Task: estimate the r2SCAN result for Cu4Ge (I4/m).
Answer: shear modulus G 48 GPa and Young's modulus E 130 GPa

Task: estimate the r2SCAN+U result for Fe2MnO5 (Cmcm).
Answer: shear modulus G 78 GPa and Young's modulus E 206 GPa

Q: What does r2SCAN give for hexagonal perovskite NiBaO3?
A: The shear modulus G is 29.4 GPa and the Young's modulus E is 80.2 GPa.

Task: estimate the r2SCAN result for LaTiSbO6 (P312).
Answer: shear modulus G 57 GPa and Young's modulus E 150 GPa

Q: What does r2SCAN give for PdSe (P4_2/m)?
A: The shear modulus G is 25 GPa and the Young's modulus E is 69 GPa.

Task: estimate the r2SCAN result for LiBe6 (R-3).
Answer: shear modulus G 55 GPa and Young's modulus E 139 GPa

Task: estimate the r2SCAN+rVV10 result for Sn2CuS4 (Fd-3m).
Answer: shear modulus G 23 GPa and Young's modulus E 63 GPa

Task: estimate the r2SCAN+U result for V3Ir2CrO12 (Imma).
Answer: shear modulus G 55 GPa and Young's modulus E 140 GPa